Calculated properties

Calculations on an O atom (bonded to 1 In and 3 Zn; to 1 In and 2 Zn without the defect; 2.96 Å from the defect) at an O vacancy holding one H (charge +1; as H on metal; the missing O was bonded to 4 Zn; nearest metals Zn at 1.9 Å, Zn at 2.0 Å, Zn at 2.0 Å, Zn at 3.0 Å and Zn at 3.5 Å) in a-InZnO (In:Zn = 1:3) with r2SCAN meta-GGA (remark: such values missed their lab check; a learned potential made the glass) yield a ¹⁷O quadrupole coupling constant (C_Q) of 4.66 MHz and a quadrupole asymmetry parameter η of 0.86.
Calculations on the reaction WF6* + Zn* → WF5* + ZnF* on W(110) with optB88-vdW//rev-vdW-DF2 (remark: the same calculation in rev-vdW-DF2 missed its lab check; an adsorbed state has a lower form, perhaps behind a barrier; only an estimate, as no saddle converged; further bonds break past the saddle) yield an ETS − EIS, with the reactants adsorbed separately as the initial state of 0.13 eV.